With DFT (PBEsol), we obtain for F diffusion along the Rh(111)/β-Si3N4(0001) coincidence interface (periodic interface cell with 25:3 surface cells, 30° between the lattices, Si3N4 strain 2% × 2%) (remark: the same calculation in r2SCAN missed its lab check; an idealized interface; metastable, as the host can rebuild around the defect) a ΔE(F_i) relative to the most stable F state there of 0.00 eV.